DFT-PBEsol gives monoclinic ordered Cd0.6Zn0.3Hg0.1Se0.2Te0.8 (space group C2) a ΔH_mix relative to Cd3Hg2SeTe4 (I-4m2) and Cd3Zn2SeTe4 (I-4m2) of 0.332 meV/atom.